Calculated properties

With ωB97M-V/SMD//B3LYP-D4, we obtain for cleavage of the Si–C bond in Si(OSiH₃)(OH)₂-CH₃, a molecular model of low-k organosilicate glass, by the NH₂O⁻ ion in water (3 additional explicit water molecules, 1 M etchant, associative mechanism) (remark: this method missed its lab check) an electronic energy of the reactant complex relative to the isolated reactants of -88.9 kJ/mol, a ΔE‡_el (separated reactants → TS1, Si-O bond formation) of -40.3 kJ/mol, an adduct-intermediate electronic energy measured from the reactants at infinite separation of -64.3 kJ/mol, an electronic energy ΔEel of the second TS (H transfer with rupture of the Si–C bond) referenced to the infinitely separated reactants of 69.1 kJ/mol and an electronic energy of the product complex relative to the isolated reactants of -155.3 kJ/mol.